Computed values

With PBEsol ΔSCF on r2SCAN+rVV10 geometries, we obtain for an N atom (bonded to 2 C and Zr, and to Zr of the surface; one of 2 alike) of intact adsorbed Zr(NEtMe)4 on clean monoclinic ZrO2(-111) surface (coverage = 0.75/nm2) (remark: not checked against measurements) a N 1s binding energy minus that of N bonded to 2 C and Zr in gas-phase Zr(NEtMe)4 of -0.14 eV.